## Cu7V6O19 (P-1)
r²SCAN+U results
atomic volume: 10.5 Å³ per atom

## SrYGa (#62)
r²SCAN results
atomic volume: 30.7 Å³ per atom